Q: What does GFN1-xTB (tight binding) give for the neutral carbon vacancy in Ge$_3$C [No. 156] (supercell of 36 atoms)?
A: The DOS near E$_F$ (about ±0.4 eV) is 0.134 states/eV per atom.

Task: estimate the r²SCAN+rVV10 result for the (010) surface of NbVO5 [Cm] (7.4 Å film).
Answer: electron affinity (EA) 5.0 eV

Q: What does MACE-MPA-0 (machine-learned potential) give for CuSnO$_2$ [No. 99] (remark: doubtful: it includes the strain energy of another functional's geometry)?
A: The ΔH$_f$ is -0.9 eV/atom.

Task: estimate the HSE06@PBE result for a 2D sheet of AlNbN$_2$Br$_2$ [No. 6] (layer number N = 1).
Answer: electron affinity (EA) 3.8 eV